{"compound": "amorphous SiO2 surface bearing 4.1 OH groups per nm²", "system": "reaction O-H* + SiH(NMe2)3 → O-SiH(NMe2)2* + HNMe2 (SiH(NMe2)3 = tris(dimethylamino)silane) at a full inhibitor layer of (dimethylamino)trimethylsilane (bound by SiMe3(NMe2) + H* → SiC3H9* + C2H7N; 2.8 per nm²), less one molecule per cell,, 1.45 nm² periodic slab, gas held at 10 Pa", "method": "transition-state theory on rev-vdW-DF2//r2SCAN+rVV10", "remark": "not checked against measurements; a higher saddle may lie on the way; an unconfirmed saddle; one patch of a glass that a learned potential made; the by-product is still bonded; the slab has a lower form; with estimated vibrations", "lg(k_rev/s⁻¹), T = 250 °C": 8.3}
{"compound": "protolysis transition state (NbCl5 + HN(CH3)2 → Nb(N(CH3)2)Cl4 + HCl, gas phase)", "system": "singlet-state reaction", "method": "ωB97X-D3(BJ)", "distance between the Nb and Cl atoms of the bond being broken [angstrom]": 2.79, "Mayer bond order of the scissile niobium–chlorine bond": 0.47, "distance between the H and N atoms of the bond being broken [angstrom]": 1.56, "Mayer bond order of the scissile hydrogen–nitrogen bond": 0.16, "length of the forming Nb–N bond [angstrom]": 2.04, "Mayer's bond order for the nascent niobium-nitrogen bond": 0.85}
{"compound": "amorphous InGaZnO4 (a-InGaZnO4)", "system": "O atom (bonded to 1 In, 1 Ga and 1 Zn; 2.95 Å from the defect) at an O vacancy holding one H (charge +1; as H on metal; the missing O was bonded to 3 In; nearest metals In at 2.0 Å, In at 2.1 Å, In at 2.3 Å, Zn at 3.1 Å and In at 3.1 Å)", "method": "r2SCAN meta-GGA", "remark": "not checked against measurements; a learned potential made the glass; without the cell's charged background, about 0.2 eV higher per unit of positive charge; with the core hole its sign may differ", "initial-state O 1s core-level shift (CLS) from the mean O binding energy in the defect-free film [eV]": 0.01, "ΔE_B(O 1s, initial state) with respect to the same site in the defect-free cell [eV]": 0.01}
{"compound": "m-HfO2", "system": "Au interstitial (Au(i))", "method": "r2SCAN meta-GGA", "nearest-neighbour Au–O distance, charge state +3 [angstrom]": 1.99, "nearest-neighbour Au–O distance, charge state -1 [angstrom]": 2.22}